Simulation summary

compound, space group, case, method, remark, result
amorphous In-Zn oxide (In:Zn = 1:3), -, "Zn atom (bonded to 4 O; 2.60 Å from the defect) at interstitial H (charge -1; as a hydroxyl; nearest metals Zn at 2.6 Å, In at 2.7 Å, In at 2.8 Å, Zn at 2.9 Å and Zn at 2.9 Å)", DFT-r2SCAN, "such values missed their lab check; a learned potential made the glass; it may ionize in a larger cell; metals trap two of the electrons, and in HSE06 such forms are almost never as stable as charge +1", ⁶⁷Zn quadrupole coupling constant (C_Q) 10.1 MHz; quadrupole asymmetry parameter η 0.14
amorphous GaZnO_x (Ga/Zn = 1/2), -, "Ga atom (bonded to 4 O; 3.44 Å from the defect) at an O vacancy (charge +2; the missing O was bonded to 1 Ga and 2 Zn; nearest metals Zn at 2.5 Å, Zn at 2.5 Å, Ga at 2.9 Å, Ga at 3.1 Å and Ga at 3.4 Å)", LAK on r2SCAN geometries, "such values missed their lab check; a learned potential made the glass; includes a lasting rearrangement of the glass; the sign means little, as η is near 1", ⁷¹Ga QCC (C_Q) 11.6 MHz
fourth transition state in the aqueous cleavage of the Si-N bond of Si(NH2)2F-NHSiH3 (a cluster model of silicon nitride) by acid hydrolysis with H3O⁺, -, "3 further explicit waters, etchant at 1 mol/L, associative path; at this point: Si-O forms", B3LYP-D4/C-PCM, -, "Si–N(leaving group) distance 1.714 Å; modulus of the imaginary frequency ω_i 35 cm-1; r(Si–O, forming) 3.000 Å; angle between the incoming and leaving groups at the reaction center 171 deg"
gas-phase dissociation HfCl4(NHMe2)⁺ (in loosely held pieces) → HfCl3(NHMe2)⁺ + Cl, -, -, ωB97M-V//ωB97X-D3(BJ), not checked against measurements, reaction energy for dissociation at 0 K 1.72 eV
H2O on β-Si3N4(10-10) with surface coverages of 4.5 NH2/nm² and 4.5 NH/nm², -, "coverage 0.76 per nm², intact", RPA@PBEsol//r2SCAN+rVV10, not checked against measurements, adsorption energy (negative if bound) -0.44 eV
ZnGaInO4, P2/m, "nearest-neighbor Hf_In–V_Zn pair, Ga and Zn ordered in rows, charge 0, spin 1/2, on the In site with 6 O at a mean 2.19 Å, about C1 symmetry, nucleus: In with 6 O at 2.11 to 2.24 Å, 4.75 Å from the atom with the most spin", DFT-HSE06, "this charge is never the stable one; the sign means little, as η is near 1", NQCC of ¹¹⁵In 176 MHz; η 0.97
a-In–Ga–Zn–O with cation ratio In:Ga:Zn = 2:2:1, -, "interstitial H (charge 0; as H on metal; nearest metals Zn at 2.0 Å, Zn at 2.1 Å, Ga at 2.8 Å, Zn at 2.9 Å and Ga at 3.0 Å)", LAK on r2SCAN geometries, not checked against measurements; a learned potential made the glass; this form is never the stable one in HSE06, "square root of the second central moment of the full EPR spectrum due to In, Ga and H hyperfine interactions 21.1 mT; rms width of the whole ESR spectrum from In, Ga and H hyperfine coupling with the dominant nucleus omitted 1.8 mT; fractional spin participation ratio in a supercell of approximately 170 atoms 0.024"
InF3 (bulk), R-3c, etch reaction InF3(s) + 2 C2H6(g) → InF(C2H5)2(g) + 2 HF(g), ωB97M-V//r2SCAN+rVV10, only r2SCAN+rVV10 has a lab check's verdict, overall reaction energy per removed atom 4.85 eV
Hf0.5Zr0.5O2 in the polar orthorhombic Pca2_1 phase, -, "(001) film at -1% biaxial strain, one quasi-random Hf16Zr16O64 cell", r2SCAN+rVV10, not checked against measurements, "mean static relative permittivity at constant strain 22.0; ε_⊥ (static, normal to the film plane, fixed strain) 23.2; mean electronic dielectric constant 4.90; long-axis (a) static dielectric constant, strain-clamped 19.4; ε_22^S (static) 23.5; ε_33^S (static, polar axis c) 23.2"
gaseous NEtMe, -, name: ethylmethylaminyl radical, ωB97M-V//ωB97X-D3(BJ), not checked against measurements, vertical IP 9.26 eV; first adiabatic ionization energy (cation relaxes to a rearranged structure) 5.19 eV; vertical electron affinity 0.36 eV; vertical detachment energy of the anion 0.63 eV
rock salt GaN with Sc on 33.3% of the cation sites, -, "stress-free, one quasi-random Ga32Sc16N48 cell", DFT (LDA), the same calculation in r2SCAN+rVV10 missed its lab check, ΔE relative to wurtzite 301.1 meV per formula unit
a-In–Ga–Zn–O with cation ratio In:Ga:Zn = 4:2:3, -, metal with the most spin at an O vacancy (charge +1), DFT-r2SCAN, not checked against measurements; a learned potential made the glass; this method's Ga and In couplings were 30 to 70% too small in two measured radicals; the isotropic part lacks core polarization; such forms are almost never the stable ones; most sites may ionize in a larger cell, isotropic ¹¹⁵In hyperfine coupling (mean over 10 sites where that is In) 2790 MHz; minimum isotropic ¹¹⁵In hyperfine coupling constant among 10 sites where that atom is In 1246 MHz; ¹¹⁵In isotropic hyperfine constant A_iso (highest of the 10 sites at which that atom is In) 5529 MHz; scatter (1σ) of the isotropic ¹¹⁵In hyperfine coupling (over 10 sites where that is In) 1170 MHz